Tb/AlN(10-10) by r2SCAN with HSE06 band edges (remark: this method failed its lab check; 4f levels left out) -> n-type SBH 2.17 eV, p-type SBH 3.44 eV
MgLa/InAs(110) by r2SCAN with HSE06 band edges (remark: this method failed its lab check) -> n-type SBH -0.50 eV, p-type SBH 0.75 eV
ZrIr2 on SiGe(001) by r2SCAN with HSE06 band edges (remark: this method failed its lab check) -> n-type SBH 0.50 eV, p-type SBH 0.54 eV
TiAl(101) on top of ZrSiO4(100) by r2SCAN+rVV10 with HSE06 band edges -> n-type SBH 1.68 eV
RhSi/Si(111), with Ba segregation by r2SCAN with HSE06 band edges (remark: this method failed its lab check) -> n-type SBH 0.68 eV, p-type SBH 0.44 eV
Pm-3n Nb3Ge(110) on Pnma GdGaO3(100) by r2SCAN+rVV10 with HSE06 band edges (remark: this method failed a lab check: a barrier's change between two metals on one substrate; 4f levels left out) -> n-type SBH 2.01 eV, p-type SBH 3.82 eV
NiSi2(111)/monolayer ZrS3 by r2SCAN+rVV10 with HSE06 band edges (remark: this method failed a lab check: a barrier's change between two contacts, against spectra) -> n-type SBH 0.117 eV, p-type SBH 1.907 eV
V2AlC/diamond(100) by r2SCAN with HSE06 band edges (remark: this method failed its lab check) -> n-type SBH 4.14 eV, p-type SBH 1.15 eV
LaPb3/Si(111) by r2SCAN with HSE06 band edges (remark: this method failed its lab check) -> n-type SBH 0.40 eV, p-type SBH 0.71 eV
Sn on the shared Ge/Si sublattice at the interface of NiSi0.5Ge0.5(010) with Si0.5Ge0.5(001), areal density 1.62 × 10¹⁴ cm⁻² by HSE06 (remark: an idealized interface; the same calculation in r2SCAN failed its lab check) -> electron injection barrier at the contact 0.69 eV, ΦBp 0.23 eV
tetragonal Hf3Te2(001) deposited on anti-Ruddlesden-Popper Ca4P2O(001) by r2SCAN+rVV10 with HSE06 band edges (remark: this method failed a lab check: a barrier's change between two metals on one substrate) -> n-type SBH 1.58 eV, p-type SBH 0.46 eV
Rh2Si/Si(111), with Ti segregation by r2SCAN with HSE06 band edges (remark: this method failed its lab check) -> n-type SBH 0.57 eV, p-type SBH 0.55 eV
cubic LaSn3(110) deposited on orthorhombic P2O5(100) by r2SCAN+rVV10 with HSE06 band edges (remark: this method failed a lab check: a barrier's change between two metals on one substrate) -> n-type SBH 0.56 eV, p-type SBH 7.05 eV
hexagonal CrSb(10-11) deposited on cubic ZnSe2(100) by r2SCAN+rVV10 with HSE06 band edges (remark: this method failed a lab check: a barrier's change between two metals on one substrate) -> n-type SBH 0.82 eV, p-type SBH 0.83 eV
orthorhombic Cu3Sn(100) deposited on trigonal HfS2(0001) by r2SCAN+rVV10 with HSE06 band edges (remark: this method failed a lab check: a barrier's change between two metals on one substrate) -> n-type SBH 0.26 eV, p-type SBH 1.58 eV
cubic MgPd(110) deposited on InSe(0001) (P63/mmc) by r2SCAN+rVV10 with HSE06 band edges (remark: this method failed a lab check: a barrier's change between two metals on one substrate) -> n-type SBH 0.00 eV, p-type SBH 1.12 eV
Pm-3m LuMg(110) on P63/mmc Li3P(0001) by r2SCAN+rVV10 with HSE06 band edges (remark: this method failed a lab check: a barrier's change between two metals on one substrate) -> n-type SBH -0.27 eV, p-type SBH 1.56 eV
B20 PdGa(110) deposited on tetragonal AgInSe2(110) by r2SCAN+rVV10 with HSE06 band edges (remark: this method failed a lab check: a barrier's change between two metals on one substrate) -> n-type SBH 0.03 eV, p-type SBH 0.85 eV
R-3m Bi(0001) on R-3 MnTiO3(0001) by r2SCAN+rVV10 with HSE06 band edges (remark: this method failed a lab check: a barrier's change between two metals on one substrate) -> n-type SBH 2.02 eV, p-type SBH 1.33 eV
cubic LaZn(100) deposited on palmierite-type Ba3V2O8(01-12) by r2SCAN+rVV10 with HSE06 band edges (remark: this method failed a lab check: a barrier's change between two metals on one substrate) -> n-type SBH 0.47 eV, p-type SBH 4.87 eV
amorphous Nb0.7Ti0.3O2.35 on 4H-SiC by r2SCAN with hybrid band edges (remark: a learned potential made the glass; this method failed a lab check: barrier for electrons) -> conduction band discontinuity (insulator relative to the semiconductor) -0.207 eV
Ti(10-10)/monolayer ZrSe2 by r2SCAN+rVV10 with HSE06 band edges (remark: the sheet didn't stay whole; this method failed a lab check: a barrier's change between two contacts, against spectra) -> n-type SBH 0.561 eV, p-type SBH 0.482 eV
RuAl(110) on SiC(110) (zinc blende structure) by r2SCAN+rVV10 with HSE06 band edges -> n-type SBH 0.66 eV
Cu3Au(111) on AlF3(10−10) (rhombohedral trifluoride structure) by r2SCAN+rVV10 with HSE06 band edges -> n-type SBH 2.54 eV
Hf2Cu on c-BN(001) by r2SCAN with HSE06 band edges (remark: this method failed its lab check) -> n-type SBH 2.86 eV, p-type SBH 2.93 eV
Ba on GaSb(110) by r2SCAN with HSE06 band edges (remark: this method failed a lab check: a barrier's change between two contacts on one III–V crystal; this method failed a lab check: a barrier's change between two nitrides or other such compounds on Si or Ge) -> n-type SBH 0.36 eV, p-type SBH 0.18 eV
TiCu/InAs(110) by r2SCAN with HSE06 band edges (remark: this method failed its lab check) -> n-type SBH -0.39 eV, p-type SBH 0.64 eV
Ti(10-10)/monolayer WSSe (S side down) by r2SCAN+rVV10 with HSE06 band edges (remark: the sheet didn't stay whole; this method failed a lab check: a barrier's change between two contacts, against spectra) -> n-type SBH 1.057 eV, p-type SBH 0.873 eV
CoSi/c-BN(110) by r2SCAN with HSE06 band edges (remark: this method failed its lab check) -> n-type SBH 2.76 eV, p-type SBH 3.02 eV
orthorhombic CaAg(010) deposited on tetragonal CuAlS2(110) by r2SCAN+rVV10 with HSE06 band edges (remark: this method failed a lab check: a barrier's change between two metals on one substrate) -> n-type SBH 1.23 eV, p-type SBH 1.90 eV
Ga(010) on top of β-silicon nitride-structured Si3N4(10−10) by r2SCAN+rVV10 with HSE06 band edges -> n-type SBH 3.18 eV
A15 Nb3Au(110) deposited on rhombohedral ZnPtF6(01-12) by r2SCAN+rVV10 with HSE06 band edges (remark: this method failed a lab check: a barrier's change between two metals on one substrate) -> n-type SBH 1.14 eV, p-type SBH 3.12 eV